We ran r²SCAN on the C-S pair (interstitial C and S on Ru's site) in Ru (space group P63/mmc) (96-site supercell, 4.73 Å apart, sharing no host neighbours, C beside 6 Ru) and found that its change in the relaxation volume on pairing is -0.5 Å³, its largest displacement of a host atom is 0.25 Å, its Bader charge of C is -0.81 e, its shortest C-Ru distance is 1.92 Å, its Bader charge of S is -0.54 e and its shortest S-Ru distance is 2.39 Å.
We ran r²SCAN on Pt on one Ni site paired with O displaced from the center of a second, vacant Ni site in nickel silicide (NiSi) (space group Pnma) (MnP structure type, 96-site cell, separated by 3.40 Å (4.18 Å between the unrelaxed lattice sites), 1 common host neighbour(s), O with 3 Si neighbours) and found that its change in the relaxation volume on pairing is -0.4 Å³, its largest displacement of a host atom is 0.39 Å, its Bader charge of Pt is -1.56 e, its shortest Pt-Si distance is 2.38 Å, its displacement of Pt off the lattice site is 0.09 Å and its Bader charge of O is -1.74 e.
We ran r²SCAN on the H_i–S_Mo defect pair in Mo (space group Im3̄m) (108-site cell, 2.95 Å separation, no common host neighbours, H with 4 Mo neighbours) and found that its change in the relaxation volume on pairing is 0.8 Å³, its largest displacement of a host atom is 0.12 Å, its Bader charge of H is -0.54 e, its shortest H-Mo distance is 1.81 Å, its Bader charge of S is -1.02 e and its shortest S-Mo distance is 2.49 Å.
We ran r²SCAN on a pair of substitutional Ru and Ti atoms on the Cu sublattice of Cu (space group Fm3̄m) (108-site supercell, pair separation 2.34 Å, lattice-site separation 2.53 Å, 4 common host neighbors) and found that its change in the relaxation volume on pairing is 0.1 Å³, its largest displacement of a host atom is 0.12 Å, its Bader charge of Ru is -0.41 e, its shortest Ru-Cu distance is 2.56 Å, its displacement of Ru off the lattice site is 0.08 Å and its Bader charge of Ti is 1.37 e.
When the H_i-O_i defect pair in Nb (space group Im3̄m) (108-site cell, d(H–O) = 3.41 Å, 1 host neighbor in common, CN(H–Nb) = 4, CN(O–Nb) = 6) is calculated with r²SCAN, the change in the relaxation volume on pairing is -0.2 Å³, the largest displacement of a host atom is 0.41 Å, the Bader charge of H is -0.67 e, the shortest H-Nb distance is 1.91 Å, the Bader charge of O is -1.38 e and the shortest O-Nb distance is 2.05 Å.